Calculated properties

We ran ωB97X-D3(BJ) on an intermediate in the gas-phase ligand-exchange reaction IrH3F3 + SiH4 → IrH4F2 + SiH3F (multiplicity 4, sole reacting bonds old Ir-F and new Si-F) and found that its Si-F distance (bond that the reaction forms) is 1.65 Å and its Si-F Mayer bond order (bond that the reaction forms) is 0.88.